According to r2SCAN+rVV10, the etch step (*O)Si(OH)3 + H2O(g) + H2O(g) → *OH + H2O(g) + Si(OH)4(g) (H2O breaking the last Si-O back bond, with a second H2O as the proton's relay; once the site has reacted with 2 H2O) on amorphous Si2N2O with 1.7 NH2, 3.4 OH and 3.4 NH per nm² (at the Si that starts bonded to O at 1.62, O at 1.63, O at 1.63 and O at 1.68 Å, whose 1.68 Å bond breaks, 1.18 nm² cell) (remark: not checked against measurements; its edge-sharing tetrahedra may be unusually reactive; one patch of a glass that a learned potential made; one site of one small amorphous model; the surface is metastable, as it has a lower form) has a net energy change from isolated reactants to isolated products of -0.94 eV, a ΔE (separated reactants → adsorbed products) of -2.32 eV and a total desorption energy of the two gaseous products of 1.39 eV. According to LAK on r2SCAN geometries, an O atom (bonded to 3 In; 2.78 Å from the defect) at an O vacancy holding one H (charge -1; as H on metal; the missing O was bonded to 2 In and 1 Zn; nearest metals In at 1.4 Å, In at 2.0 Å, Zn at 3.1 Å, Zn at 3.2 Å and In at 3.7 Å) in amorphous oxide of In and Zn in the atomic ratio 2:1 (remark: such values missed their lab check; a learned potential made the glass; metals trap two of the electrons, and in HSE06 such forms are almost never as stable as charge +1; includes a lasting rearrangement of the glass) has a nuclear quadrupole coupling constant C_Q of ¹⁷O of 4.97 MHz. According to PBEsol ΔSCF on r2SCAN+rVV10 geometries, a surface Ti atom (bonded to 8 Si, and to N of the adsorbate; 0.1 Å above the adsorbate-free surface's top heavy atom) beside intact adsorbed MeNH2 on clean C54-TiSi2(001) slab (areal coverage of 0.64 per square nanometer) (remark: its lab check passed, but had no case like this; the thin slab distorts; the surface is metastable, as it has a lower form; its calibration, in a metal, may not carry over) has an E_B(Ti 2p3/2) (E_F = 0, calibrated to one experimental line) of 453.97 eV. At the DFT (r2SCAN) level, titanium atom replacing iridium at the Σ3 [1-10](112) symmetric tilt grain boundary in IrAl of CsCl type (preferred segregation site, areal solute density 1/0.88 nm⁻²) shows a shortest Ti–Ir interatomic distance involving the solute of 2.53 angstrom, a shortest Ti–Al interatomic distance involving the solute of 2.64 angstrom, a q_Bader of the Ti solute of 1.08 e, a Hirshfeld-partitioned magnetic moment of solute Ti of 1.09 Bohr magnetons and an atomic volume of the Ti solute (Voronoi) of 14.6 Å³. According to DFT (LDA), an α-In2Se3-type monolayer of AlInSe2Te (Se-Al-Te-In-Se from the bottom) (the polar form is the one with its fourfold metal below, in a form that is polar, but stacked as AbBaC, on the polar form's lattice) (remark: not checked against measurements; rough, as the gap is nearly or fully closed; the gap closes away from the polar form, so it's sensitive to the k-mesh; the polar form is unstable) has a total energy referenced to the polar state of -14.61 meV per 5-atom cell. At the hybrid DFT (HSE06) level, a defect pair of N substituting for O and the H interstitial (N_O–H_i) in B1 MgO (charge -1, spin 1/2, about Cs symmetry, nucleus: N with 6 Mg at 2.03 to 2.06 Å, part of the defect, 3.43 Å from the atom with the most spin) (remark: this charge is never the stable one) shows a ¹⁴N isotropic hyperfine coupling constant of -0.30 MHz, a ¹⁴N anisotropic hyperfine constant b (A∥ = a + 2b) of 0.07 MHz, a quadrupolar coupling constant C_Q for nitrogen-14 of -0.04 MHz, an atomic spin population (Voronoi partitioning) of -0.001 electrons and a PAW-sphere p spin population of the atom of -0.001 electrons. According to r2SCAN+rVV10, the reaction Si-Si + HBr → Si-Br + H-Si of one molecule with one Si-Si bond in a-SiC:H (42 at.% H, Si40C44H60) (at one 2.31 Å bond picked as typical, with the attacked Si bonded to 1 H, 2 C and 1 Si, and the leaving Si to 2 C and 2 Si at angles of 103°, 113° and 114° to the bond, at the transition state) (remark: the glass is a bond-switching model; other bonds change too; the highest of 2 saddles) has an imaginary-mode wavenumber with the rest of the host held rigid of 841 cm-1, an internuclear distance r(Si–Si), attacked atom to leaving atom of 2.52 angstrom, a Si–Br_mol distance at the attacked Si of 2.96 angstrom, a Br(molecule)–H(transferred) distance of 2.00 angstrom and a separation between the departing silicon and the hydrogen being transferred of 2.01 angstrom. At the ωB97M-V//r2SCAN+rVV10 level, the reaction O-V(NEtMe)3* → O-VH(NEtMe)2* + MeN=CHMe (β-hydride elimination; following O-H* + V(NEtMe)4 → O-V(NEtMe)3* + HNEtMe; the grafted V is bonded to one O of the surface) on α-cristobalite SiO2(101) terminated by 4.9 non-geminal single silanol groups per nm² (1.63 nm² supercell) (remark: not checked against measurements) shows a reaction energy with products at infinite separation of 2.14 eV, a reaction energy to the adsorbed products, before desorption of 1.36 eV and an energy required to desorb the gaseous product of 0.78 eV.